Simulation summary

[transition-state theory on HSE06-D3(BJ)//r2SCAN+rVV10] methylated amorphous SiO2 (a model of SiOCH), with 2.8 Si-CH3 and 1.4 OH per nm², reaction O-H* + SiMe2(NMe2)2 → O-SiMe2(NMe2)* + HNMe2 (SiMe2(NMe2)2 = bis(dimethylamino)dimethylsilane), 1.45 nm² cell, gas at 10 Pa (remark: r2SCAN+rVV10 missed its lab check on sticking probabilities; one patch of a glass that a learned potential made; the slab may have a lower form): log10 of the net rate per site in s⁻¹ at 150 °C, for this reaction in the absence of competing ones = -0.7, log10 of the net rate per site in s⁻¹ at 250 °C, for this reaction in the absence of competing ones = -1.2, log10 of the net rate per site in s⁻¹ at 350 °C, for this reaction in the absence of competing ones = -1.5, log10 of the net rate per site in s⁻¹ at 450 °C, for this reaction in the absence of competing ones = -1.7